DFT results

r2SCAN+rVV10 predicts that Mg2NiO3 (Immm, orthorhombic) ([100] axis strained uniaxially by -1%) has a computed Eg of 3.00 eV.
EAM (force field) predicts that AlMo4 (I4/m, tetragonal) has an atomic volume of 16.0 Å³/atom.
vdW-DF-cx predicts that Cs2SrMnI2Br4 (I4/mmm, tetragonal) has a magnetization M of 0.50 μB per atom.
HSE06 gives In4AlN5 (Imm2, orthorhombic) a hole conductivity effective mass (directional harmonic mean) of 0.798 m0.
vdW-DF2 gives PtNiCu2 (I4/mmm, tetragonal) a lowest optical phonon frequency at Γ (imaginary shown as negative) of 107.6 cm⁻¹.
r2SCAN gives Ag2Al2SSe3 (C2, monoclinic) (+3.6% uniaxial deformation along [100], cell otherwise fixed) a static relative permittivity of 8.7.
r2SCAN predicts that SrMgZn2Ga (Imm2, orthorhombic) has a ρ(300 K) of 19.5 micro-ohm cm.
r2SCAN predicts that Sc3Ti3Ru2Al4 (I4/mmm) (+2.25% shear strain between [100] and [001]) has an average distance from each atom to its closest neighbor of 2.724 Å, a shortest center-to-vertex distance in the Sc coordination polyhedron of 2.698 Å and a maximum first-shell Sc–neighbour separation r_max of 3.432 Å.